| Formula | Symmetry | Method | Result | measured |
|---|---|---|---|---|
| AgSn<sub>2</sub>Sb<sub>3</sub> | Cc, No. 9 | r²SCAN | density 5.76 g/cm³; energy above competing phases 45 meV/atom; cohesive energy 2.81 eV/atom; states at Fermi level 0.05 per eV per atom | - |
| Cr<sub>3</sub>MnAl<sub>2</sub> | P4mm, No. 99 | r²SCAN | density 5.37 g/cm³; energy above competing phases 49 meV/atom; cohesive energy 3.63 eV/atom; states at Fermi level 0.44 per eV per atom | - |
| B2 LiHg | - | r²SCAN | density 9.61 g/cm³; energy above competing phases -39 meV/atom; cohesive energy 1.40 eV/atom; states at Fermi level 0.29 per eV per atom | - |
| Zn2Sn2SbP3 | P2221 | r²SCAN | density 4.91 g/cm³; energy above competing phases 50 meV/atom; cohesive energy 2.95 eV/atom | - |
| wurtzite AlP | P63mc | r²SCAN | density 2.34 g/cm³; cohesive energy 4.23 eV/atom | AlP (cubic, F-43m): density = 2.4 g/cm³ (300 K); AlP (zincblende, F-43m): cohesive energy = 198 kcal/mol |
| chalcopyrite CuInTe<sub>2</sub> | - | r²SCAN | density 5.94 g/cm³; energy above competing phases -34 meV/atom; cohesive energy 3.07 eV/atom | density = 6.1 g/cm³ (chalcopyrite), cohesive energy = 2.78 eV per atom (mass spectrometry) |
| Mg4TiN4 | Cmcm | r²SCAN | density 3.05 g/cm³; energy above competing phases 123 meV/atom; cohesive energy 4.49 eV/atom | - |
| Cs<sub>3</sub>Au<sub>3</sub>P<sub>2</sub> | R-3m, No. 166 | r²SCAN+rVV10 | density 6.99 g/cm³; energy above competing phases -64 meV/atom; cohesive energy 3.21 eV/atom | - |
| Ti<sub>6</sub>ON<sub>5</sub> | C2/m, No. 12 | r²SCAN | density 5.41 g/cm³; energy above competing phases 3 meV/atom; cohesive energy 6.65 eV/atom; states at Fermi level 0.49 per eV per atom | - |
| La3HfO | Pm-3m | r²SCAN+rVV10 | density 7.85 g/cm³; energy above competing phases 133 meV/atom; cohesive energy 5.56 eV/atom; states at Fermi level 0.87 per eV per atom | - |
| Ta4Ru | I4/m | r²SCAN | density 16.10 g/cm³; energy above competing phases 8 meV/atom; cohesive energy 7.88 eV/atom; states at Fermi level 0.57 per eV per atom | - |
| LuBi<sub>2</sub>O<sub>4</sub>Br | P4/mmm, No. 123 | r²SCAN+rVV10 | density 9.11 g/cm³; energy above competing phases -59 meV/atom; cohesive energy 5.03 eV/atom | - |